DFT results

- Zn₂FeO₃ [Cmc2₁, orthorhombic], start: HSE06: spin-polarised G0W0 from HSE06 (with PBE+U's spin-orbit coupling added) fundamental gap from one-shot GW on top of HSE06 including spin–orbit effects 1.32 eV, CBM spin splitting (G0W0+SOC, HSE06 starting point) 0.00 eV, onset of unoccupied d states measured from EC (G0W0+SOC, HSE06 starting point) 3.26 eV
- rock-salt MnO, start: HSE06: spin-polarised G0W0 from HSE06 (with PBEsol+U's spin-orbit coupling added) fundamental gap from one-shot GW on top of HSE06 including spin–orbit effects 3.64 eV, CBM spin splitting (G0W0+SOC, HSE06 starting point) 0.00 eV, onset of unoccupied d states measured from EC (G0W0+SOC, HSE06 starting point) 2.06 eV
- Ag₃Co₂F₇ [P1, triclinic], start: HSE06: spin-polarised G0W0 from HSE06 (with PBE+U's spin-orbit coupling added) fundamental gap from one-shot GW on top of HSE06 including spin–orbit effects 3.88 eV, CBM spin splitting (G0W0+SOC, HSE06 starting point) 0.00 eV, onset of unoccupied d states measured from EC (G0W0+SOC, HSE06 starting point) 2.97 eV
- CdVF₄ [I4₁md, tetragonal], start: HSE06: spin-polarised G0W0 from HSE06 (with PBE+U's spin-orbit coupling added) fundamental gap from one-shot GW on top of HSE06 including spin–orbit effects 3.43 eV, CBM spin splitting (G0W0+SOC, HSE06 starting point) 0.13 eV, onset of unoccupied d states measured from EC (G0W0+SOC, HSE06 starting point) 4.26 eV
- spinel MnFe2O4 [Fd-3m], start: HSE06: spin-polarised G0W0 from HSE06 (with PBE+U's spin-orbit coupling added) fundamental gap from one-shot GW on top of HSE06 including spin–orbit effects 2.28 eV, CBM spin splitting (G0W0+SOC, HSE06 starting point) 2.12 eV, onset of unoccupied d states measured from EC (G0W0+SOC, HSE06 starting point) 0.00 eV
- CoCrF₆ [P2₁/c, monoclinic], start: HSE06: spin-polarised G0W0 from HSE06 (with PBEsol+U's spin-orbit coupling added) fundamental gap from one-shot GW on top of HSE06 including spin–orbit effects 4.26 eV, CBM spin splitting (G0W0+SOC, HSE06 starting point) 0.00 eV, onset of unoccupied d states measured from EC (G0W0+SOC, HSE06 starting point) 0.00 eV
- CoFe₃Al₂O₈ [Imm2, orthorhombic], start: HSE06: spin-polarised G0W0 from HSE06 (with PBE+U's spin-orbit coupling added) fundamental gap from one-shot GW on top of HSE06 including spin–orbit effects 1.96 eV, CBM spin splitting (G0W0+SOC, HSE06 starting point) 1.73 eV, onset of unoccupied d states measured from EC (G0W0+SOC, HSE06 starting point) 0.00 eV
- NiF3 [R-3], start: HSE06: spin-polarised G0W0 from HSE06 (with PBE+U's spin-orbit coupling added) fundamental gap from one-shot GW on top of HSE06 including spin–orbit effects 3.12 eV, CBM spin splitting (G0W0+SOC, HSE06 starting point) 0.07 eV, onset of unoccupied d states measured from EC (G0W0+SOC, HSE06 starting point) 0.00 eV